Computed values

compound, case, functional, remark, a_iso for ⁶⁹Ga [MHz], smallest-magnitude principal component of the ⁶⁹Ga HFC tensor [MHz], principal ⁶⁹Ga hyperfine coupling constant of intermediate magnitude [MHz], largest-magnitude ⁶⁹Ga A-tensor principal component [MHz]
Ga-Zn-O in the amorphous phase (Ga:Zn at. ratio 5:1), "Ga atom (neighbours O at 1.85, 1.85, 1.86 and 1.87 Å; nearest metal Ga at 3.06 Å; 4.67 Å from the defect) at an O vacancy with one H 2.3 Å away (charge 0; as H on metal; the missing O was bonded to 3 Ga; the metals nearest to the vacant site are Ga at 1.8 Å, Ga at 2.0 Å, Ga at 2.2 Å, Ga at 3.1 Å and Zn at 3.4 Å)", LAK on r²SCAN geometries, not checked against measurements; a learned potential made the glass; the isotropic part lacks core polarization; this form is never the stable one in HSE06, 52.4, 49.8, 50.3, 57.3
Ga-Zn-O in the amorphous phase (Ga:Zn at. ratio 1:1), "Ga atom (neighbours O at 1.85, 1.89 and 1.93 Å; H at 2.03 Å; nearest metal Zn at 2.95 Å; 1.92 Å from the defect) with the most spin in its sphere at an O vacancy holding one H (charge 0; as H on metal; the missing O was bonded to 3 Ga; nearest metals Ga at 1.9 Å, Ga at 2.0 Å, Ga at 2.4 Å, Zn at 2.9 Å and Zn at 3.4 Å)", r²SCAN, not checked against measurements; a learned potential made the glass; it may ionize in a larger cell; this method's Ga and In couplings were 30 to 70% too small in two measured radicals; the isotropic part lacks core polarization; this form is never the stable one in HSE06, 3160, 3106, 3107, 3265